Computed values

GaBiIn2S6 (Cm) by rVV10 → volume 24.8 Å³ per atom
1:2 ordered perovskite Ba3CaTa2O9 by GW (G0W0@r2SCAN) → computed energy band gap 5.12 eV